{"formula": "Ca5PtAg2", "sg": "Pbam", "xc": "DFT (r2SCAN)", "maximum ρλ over the transport axes [×10⁻¹⁶ Ω m²]": 30.0}
{"formula": "Al1 Sr4 Zn3", "sg": "Pmm2, #25", "xc": "DFT (r2SCAN)", "maximum ρλ over the transport axes [×10⁻¹⁶ Ω m²]": 66.6, "transport spin polarization P_t [%]": 12}
{"formula": "Al1 Ir4 Sc2 Si3", "sg": "P-4m2, #115", "xc": "DFT (r2SCAN)", "maximum ρλ over the transport axes [×10⁻¹⁶ Ω m²]": 18.5}
{"formula": "YScIn2Te4", "sg": "P2/m", "xc": "r2SCAN+rVV10", "maximum ρλ over the transport axes [×10⁻¹⁶ Ω m²]": 485}
{"formula": "Ca2 Ga1 Zn5", "sg": "Cmcm, #63", "xc": "DFT (r2SCAN)", "maximum ρλ over the transport axes [×10⁻¹⁶ Ω m²]": 24.1}
{"formula": "Co1 Ge2 Zr2", "sg": "C2/m, #12", "xc": "DFT (r2SCAN)", "maximum ρλ over the transport axes [×10⁻¹⁶ Ω m²]": 56.2}
{"formula": "N1 S1 Sc4", "sg": "C2/m, #12", "xc": "DFT (r2SCAN)", "maximum ρλ over the transport axes [×10⁻¹⁶ Ω m²]": 205}
{"formula": "Pd5 Rh1 Se12", "sg": "C2/m, #12", "xc": "r2SCAN+rVV10", "maximum ρλ over the transport axes [×10⁻¹⁶ Ω m²]": 91.1}
{"formula": "Bi2AmO4Br", "sg": "P4/mmm", "xc": "DFT (r2SCAN)", "maximum ρλ over the transport axes [×10⁻¹⁶ Ω m²]": 954}
{"formula": "Ir1 Ni1 Zr1", "sg": "P63/mmc, #194", "xc": "DFT (r2SCAN)", "maximum ρλ over the transport axes [×10⁻¹⁶ Ω m²]": 14.0}
{"formula": "Mg2VIr3", "sg": "Cmmm", "xc": "DFT (r2SCAN)", "maximum ρλ over the transport axes [×10⁻¹⁶ Ω m²]": 80.9}
{"formula": "NiPt6Si2", "sg": "C2/m", "xc": "DFT (r2SCAN)", "maximum ρλ over the transport axes [×10⁻¹⁶ Ω m²]": 15.4}